{"formula": "half-Heusler YNiBi", "case": "at 2 GPa", "xc": "DFT-PBEsol", "remark": "doubtful: the gap is so narrow that the bands may be inverted", "effective mass of electrons [m₀]": 0.70}
{"formula": "SrLa2ZrO6", "sg": "R3", "xc": "DFT-r2SCAN", "remark": "without LO-TO splitting", "top zone-centre optical mode [cm-1]": 622}
{"formula": "Mn₂CoZn", "sg": "P4mm", "case": "+1.5% biaxial strain in the (100) plane", "xc": "DFT-r2SCAN", "c-axis length [Å]": 6.109, "ρ_calc [g cm⁻³]": 7.117, "average nearest-neighbor distance [Å]": 2.537, "shortest Co–X distance (X in the first shell) [Å]": 2.467, "longest Co bond length in the first coordination shell [Å]": 3.072, "εzz (z normal to the (100) plane) [%]": -1.489}
{"formula": "ε-Ti₂N", "sg": "P4₂/mnm", "xc": "DFT-r2SCAN", "phonon-limited basal-plane resistivity at 300 K [μΩ·cm]": 37.90, "phonon-limited electrical resistivity ρc at 300 K [μΩ·cm]": 13.23, "electron-phonon interaction constant lambda": 0.362, "electron mean free path λ (300 K) [nm]": 5.827}